Calculated properties

formula & case & theory & remark & result \\
\hline
H-covered Ge(110) & reaction SiH3CH3(g) + H* → SiH2CH3* + H2(g) (exchange with a surface group; the two bonds swap partners) at a surface Ge atom, 1.36 nm² cell & transition-state theory on r²SCAN+rVV10 & not checked against measurements & log10 of the rate of crossing the barrier in s⁻¹ (from the gas at 1 Torr, per free site, 300 °C) -15.7; log10 of the rate of crossing the barrier in s⁻¹ (from the gas at 1 Torr, per free site, 400 °C) -13.0; log10 of the rate of crossing the barrier in s⁻¹ (from the gas at 1 Torr, per free site, 500 °C) -10.9; log10 of the rate constant of crossing the barrier in s⁻¹ (from the adsorbed state, 300 °C) -7.2 \\
β-Si3N4(10-10) with 4.5 NH2 and 4.5 NH per nm² & etch step (*N)3Si(NH2) + HF(g) → (*N)2SiF(NH2) + *NH (HF breaking the Si-N back bond), 1.32 nm² cell & transition-state theory on RPBE//r²SCAN+rVV10 & r2SCAN+rVV10 missed its lab check on barriers; a higher saddle may lie on the way & log10 of the rate of crossing the barrier in s⁻¹ (from the gas at 1 Torr, per free site, 250 °C) -9.1; log10 of the rate of crossing the barrier in s⁻¹ (from the gas at 1 Torr, per free site, 600 °C) -4.4; log10 of the rate constant of crossing the barrier in s⁻¹ (from the adsorbed state, 25 °C) -15.7; log10 of the rate constant of crossing the barrier in s⁻¹ (from the adsorbed state, 250 °C) -3.5; log10 of the rate constant of crossing the barrier in s⁻¹ (from the adsorbed state, 600 °C) 3.0 \\